Compound, System, Functional, Remark, Harmonic wavenumber [cm-1], ν̃_harm with H replaced by ²H [cm-1]
α-cristobalite SiO2(101) with 4.9 single silanols per nm², "band of the O-H stretch of hydrogen-bonded OH bonded to Si (the 3rd highest in wavenumber of 3 such; one mode per cell) at the reacting site after the step O-H* + Si(nPr)(OMe)3 → O-Si(OMe)3* + C3H8, 1.6 nm² cell", r²SCAN+rVV10, such values missed their lab check in r2SCAN+rVV10; the product may have lower forms, 3337, 2436